DFT results

## gas-phase dissociative ionization e⁻ + BMe(OiPr) → B(OiPr)⁺ + CH3 + 2 e⁻
B2GP-PLYP-D3(BJ)//ωB97X-D3(BJ) results
remark: not checked against measurements
E<sub>th</sub> (thermochemical, 0 K): 10.79 eV

## CF⁻ formation through loss of neutral CH in DEA to gaseous C<sub>2</sub>HF, parent molecule: fluoroacetylene
r2SCAN-D4//ωB97X-D3(BJ) results
remark: not checked against measurements
E<sub>th</sub> (thermochemical, 0 K): 6.88 eV

## the gas-phase dissociative ionization e⁻ + SnCl2I2 → SnCl2I⁺ + I + 2 e⁻
PBE0-D3(BJ)//ωB97X-D3(BJ) results
remark: not checked against measurements
E<sub>th</sub> (thermochemical, 0 K): 10.65 eV

## reaction MgBr<sub>2</sub>(g) + e⁻ → MgBr⁺(g) + Br⁻(g) + e⁻
CCSD(T)//ωB97X-D3(BJ) results
remark: not checked against measurements
E<sub>th</sub> (thermochemical, 0 K): 8.45 eV